crystal	space group	case	method	remark	result
Ir<sub>3</sub>Cu intermetallic	R-3m	-	PBEsol	-	mass per unit volume 19.61 g/cc; average distance from each atom to its closest neighbor 2.639 Å; a 2.697 Å; unit-cell edge length c 25.82 Å; average Cu-site bond length (12 nearest neighbors) 2.659 Å
ordered GaTe<sub>0.75</sub>Se<sub>0.25</sub>	P3m1	under 6 GPa	LDA	-	volume per atom 24.2 A^3/atom
Cr<sub>3</sub>N<sub>2</sub> (chromium nitride)	R-3m	uniaxial strain ε = -2.4% along [1-100]	r²SCAN	-	mean density of states in a window of roughly ±0.2 eV centred on E<sub>F</sub> 0.680 states/eV per atom; ΔE vs. the undeformed cell 8.052 meV/atom; stress along the uniaxial loading direction (positive for tension) -12.72 GPa
Sc<sub>6</sub>TaVO<sub>2</sub> (scandium tantalum vanadium oxide)	Fm-3m	-	r2SCAN+SOC	-	magnetic moment 0.29 μ_B/atom
Sc6Sn2C	Fm-3m	-	HSE12	-	bulk modulus K 84 GPa
PtNi<sub>3</sub>Si<sub>2</sub> (platinum nickel silicide)	P4mm	-	HSE06	-	mean density of states in a window of roughly ±0.2 eV centred on E<sub>F</sub> 0.115 states/eV per atom
Sr2CoZnO2Se2	P3m1	-1.5% uniaxial strain along [11-20]	HSE06	not the ground state	magnetic moment 0.38 μ_B/atom
MgHf<sub>3</sub>N<sub>4</sub> (magnesium hafnium nitride)	Pm-3m	-	OFR2	-	mean density of states in a window of roughly ±0.2 eV centred on E<sub>F</sub> 0.152 states/eV per atom
Na2HgSiS4	I-42m	on the lattice of Na2HgSiSe4	r²SCAN	without LO-TO splitting	maximum zone-center phonon frequency (no LO-TO splitting) 470 1/cm
Sr<sub>2</sub>Sc<sub>2</sub>O<sub>5</sub> (strontium scandium oxide)	C2/m	under 10 GPa	G0W0+BSE	-	index of refraction at 589 nm (excitons included) 2.071
LaIrC2	Cmcm	-	PET-OMat-S (machine-learned potential)	-	frequency of the lowest Γ-point optical mode (negative values denote imaginary frequencies) 81.17 1/cm
Pb2SeTe	R-3m	+3% biaxial strain in the (0001) plane	PBEsol	without LO-TO splitting	maximum zone-center phonon frequency (no LO-TO splitting) 130 1/cm
phenacite-type Ge<sub>3</sub>N<sub>4</sub>	-	-	HSE06	-	computed band gap E<sub>g</sub> 3.76 eV
ZrRhCoAl intermetallic	F-43m	-	rev-vdW-DF2	not the ground state	volume per atom 14.8 A^3/atom
ordered Hg<sub>0.8</sub>Cd<sub>0.2</sub>Se<sub>0.8</sub>Te<sub>0.2</sub>	Imm2	-	Stillinger-Weber (force field)	without LO-TO splitting	maximum zone-center phonon frequency (no LO-TO splitting) 236 1/cm
Cs<sub>3</sub>SO<sub>4</sub>F	P-43m	-	r²SCAN	-	E<sub>f</sub> -2.22 eV per atom
Sr<sub>3</sub>PbO<sub>4</sub> (strontium lead oxide)	Amm2	ε<sub>biax</sub> = +4.5% in the (100) plane	r²SCAN	without LO-TO splitting	maximum zone-center phonon frequency (no LO-TO splitting) 317 1/cm
FeSi<sub>4</sub> (iron silicide)	Fmmm	-	HSE06	-	computed band gap E<sub>g</sub> 0.00 eV
YGe3	Pm-3m	-	r²SCAN	-	computed band gap E<sub>g</sub> 0.00 eV
InFeB<sub>2</sub>O<sub>6</sub>	R-3	uniaxial strain ε = -2% along [11-20]	HSE06	not the ground state	magnetic moment 0.50 μ_B/atom
BaPdZn<sub>2</sub> intermetallic	R-3m	ε<sub>biax</sub> = +3.6% in the (0001) plane	HSE06	-	computed band gap E<sub>g</sub> 0.00 eV
rocksaline MgMoN<sub>2</sub>	-	-	PET-OMAD-S (machine-learned potential)	-	G<sub>VRH</sub> 197.8 GPa; E<sub>Hill</sub> 470.1 GPa; C<sub>11</sub> 546.6 GPa; C<sub>12</sub> 148.5 GPa; C<sub>13</sub> 84.42 GPa; C<sub>33</sub> 537.2 GPa
AgAu<sub>3</sub>Al intermetallic	Cm	-	PBEsol	-	mean bond length at the Au site for 12-fold coordination 2.870 Å; mean bond length at the Ag site for 12-fold coordination 2.874 Å
ZnN<sub>6</sub> (zinc nitride)	P2<sub>1</sub>/c	ε<sub>biax</sub> = +1.5% in the (100) plane, all other strains zero	HSE06+D3(BJ)	-	computed band gap E<sub>g</sub> 4.92 eV